Computed values

When a self-supporting film (orientation (110), thickness 1.14 nm) of WSi₂ in I4/mmm, #139 (5-atomic-layer slab, ordered N adsorption on the top side at a coverage of 5.6 × 10¹⁴ atoms/cm²) is calculated with PBEsol on rescaled r²SCAN geometries, the density of states at the Fermi level (per atom of the conductor) is 0.541 states/(eV atom).